fully H-covered Si(111) (one terminal H per top Si), surface Si atom (bonded to 2 Si, and to 2 O and Ru of the adsorbate; 0.1 Å above the adsorbate-free surface's top heavy atom; one of 2 alike) beside reacted RuO4 (split into Ru (on Si), 2 × OH (with H from the slab, on Si) and 2 × O (on Si)), areal coverage of 0.87 per square nanometer | r2SCAN ΔSCF on r2SCAN+rVV10 geometries (remark: its lab check passed, but had no case like this; other products may be lower) | binding energy E_b of the silicon 2p3/2 level with respect to the vacuum level of the surface without adsorbates (calibrated to one measured line): 105.21 eV | Si 2p3/2 BE shift from the substrate signal: 1.22 eV | initial-state contribution to the Si 2p3/2 core-level shift relative to the substrate peak: 0.78 eV | final-state component of the Si 2p3/2 CLS (referenced to the substrate line): 0.44 eV
dried amorphous SiO2 substrate with exposed, strained silicon sites and 1.4 × 10¹⁴ free OH groups per cm², Si atom (in C3H9Si; bonded to 3 C, and to O of the surface) of the adsorbed product of the step O-H* + SiMe3(NMe2) → O-SiMe3* + HNMe2, areal coverage of 0.69 per square nanometer | HSE06 ΔSCF on r2SCAN+rVV10 geometries (remark: its lab check passed, but had no case like this; one small patch, and a learned potential made the glass; the surface is metastable, as it has a lower form; the product may have lower forms) | binding energy E_b of the silicon 2p3/2 level with respect to the vacuum level of the surface without adsorbates (calibrated to one measured line): 106.36 eV | Si 2p3/2 BE shift from the substrate signal: -2.49 eV